DFT results

According to PBE+D3(BJ), trigonal TiReSSe3 in P3m1, No. 156 (at the lattice parameters of NbReSSe3) has a mean density of states in a window of roughly ±0.2 eV centred on EF of 0.638 states/eV per atom, a spin polarization around the Fermi energy of 11.02 % and a largest on-site spin moment of 0.266 μB.
At the PBEsol level, hexagonal SiGe in P63/mmc, No. 194 shows an average volume per atom of 18 Å^3/atom.
At the r2SCAN level, monoclinic Ag2Te (-4.5% biaxial strain parallel to (010), zero out-of-plane strain) shows a total energy per atom referenced to zero strain of 51.76 meV/atom and a mean biaxial stress (tension positive) of -9.045 GPa.
At the r²SCAN0 level, rhombohedral KNaI2 in R-3m, No. 166 (biaxial ε∥ = -1.5%, (0001) plane) shows a calculated Eg (direct) of 5.926 eV.
At the PBE level, monoclinic Li2AgCl3 in C2/m, No. 12 shows an average volume per atom of 19 Å^3/atom.
According to PBEsol, rhombohedral PbSn in R-3m, No. 166 has a mean density of states in a window of roughly ±0.2 eV centred on EF of 0.518 states/eV per atom and a mean carrier speed at the Fermi energy of 13.34 10⁵ m/s.
At the PBE level, orthorhombic YVCoCu in Amm2, No. 38 (at the lattice parameters of YVCoAu) shows a mean carrier speed at the Fermi energy of 1.934 10⁵ m/s.
At the HSE06@PBE level, monoclinic WMoSSe3 in Cm, No. 8 (strained +5.4% in shear between [010] and [100]) (remark: doubtful: the k-points may have missed a band edge, or a crossing of bands) shows a calculated E_gap of 1.2 eV.
At the LDA level, NiPS3 in C2/m (+4.5% shear strain between [100] and [010]) (remark: doubtful: the gap is so narrow that the bands may be inverted) shows an effective mass of electrons of 1.11 m_e.
At the PBE level, monoclinic CaHfCu7Hg3 in Pm, No. 6 shows an average volume per atom of 17 Å^3/atom.
At the PET-OMat-S (machine-learned potential) level, monoclinic LiCo3O6 in C2/m, No. 12 (biaxial ε∥ = +2%, (001) plane) shows an average volume per atom of 10 Å^3/atom.
According to MACE-MPA-0+D3(BJ) (machine-learned potential), In3As2Sb in Pm has a K0 of 50 GPa.
According to PBE, orthorhombic KScTi2O6 in Amm2, No. 38 has a formation energy per atom of -2.9 eV/atom.
When WO3 (P21/c) is measured, the electronic permittivity is 5 (300 K). At the PBE+D3(BJ) level, orthorhombic WO3 in Cmcm, No. 63 shows a lowest Γ-point phonon frequency excluding acoustic modes (imaginary reported as negative) of -49.20 cm^-1 and an average high-frequency dielectric constant of 5.061.
According to PBEsol, orthorhombic RuCo2PtSi8 in Pmmm, No. 47 has a formation energy per atom of -0.5 eV/atom.
According to PBEsol, MgZnO2 in P3m1 has an average volume per atom of 10 Å^3/atom.
According to PBEsol, tetragonal TiInP2 in P4/mmm, No. 123 has an average volume per atom of 18 Å^3/atom.
At the PBE level, tetragonal TiNbO4 in I-4m2, No. 119 shows a magnetic moment of 0.1 μ_B/atom.
At the PBEsol level, Ir2PtNiSi4 in Pm (-2% biaxial strain in the (001) plane) shows a mean density of states in a window of roughly ±0.2 eV centred on EF of 0.200 states/eV per atom, a total energy per atom referenced to zero strain of 13.42 meV/atom and a mean biaxial stress (tension positive) of -7.857 GPa.
According to PBE+D3(BJ), orthorhombic SrPbAsI in Pmm2, No. 25 has a calculated Eg (direct) of 1.111 eV.
According to TPSS, monoclinic W2NbCN2 in Cm, No. 8 (Cm atomic arrangement with 67% mixed pairs) has a mean density of states in a window of roughly ±0.4 eV centred on EF of 0.377 states/eV per atom.
According to LDA, anti-Ruddlesden–Popper Ba4As2O (biaxial ε∥ = +2.4%, (100) plane) has a calculated E_gap of 0.6 eV.
According to PBE+D3(BJ), monoclinic Hf4SSe6Te in Pm, No. 6 (+2.4% biaxial strain parallel to (001), zero out-of-plane strain) has a total energy per atom referenced to zero strain of 10.55 meV/atom and a mean biaxial stress (tension positive) of 2.747 GPa.
According to rev-vdW-DF2, orthorhombic AlB2P3 in Cmcm, No. 63 has a lattice constant a of 3.381 Å, a lattice parameter b of 18.41 Å, a lattice constant c of 6.705 Å, a density of 2.253 g/cc and an average nearest-neighbor distance of 1.932 Å.
At the PBE0@PBE level, trigonal PbZnSeTe in P3m1, No. 156 shows a calculated Eg (direct) of 2.840 eV.
At the r2SCAN level, monoclinic TiSn3S4Se4 in Cm, No. 8 (uniaxial strain ∥ [100]: +1.5%) shows an average volume per atom of 25 Å^3/atom.
When Ge3N4 (amorphous) is measured, the static permittivity is 8 (CVD film). According to PBEsol, Ge3N4 in I-43d has an ε(0) of 12.
At the HSE06@PBE level, a free-standing 2D crystal of CdGeCl6 shows a calculated Eg (direct) of 4.054 eV.
At the PBE+U level, orthorhombic Eu2IrPd3Si4 in C222, No. 21 shows an average volume per atom of 18 Å^3/atom.
According to PET-OMat-S (machine-learned potential), trigonal Ta2NbTiN4 in P3m1, No. 156 (biaxial ε∥ = +0.5%, (0001) plane) has a total energy per atom referenced to zero strain of 1.057 meV/atom and a mean biaxial stress (tension positive) of 3.165 GPa.
According to r2SCAN, monoclinic InGa4AlSb6 in Cm, No. 8 (biaxial ε∥ = -3%, (001) plane) has a total energy per atom referenced to zero strain of 17.58 meV/atom and a mean biaxial stress (tension positive) of -3.193 GPa.
According to SevenNet-0 (machine-learned potential), trigonal LaScO3 in P3m1, No. 156 has a lowest Γ-point phonon frequency excluding acoustic modes (imaginary reported as negative) of 117.9 cm^-1.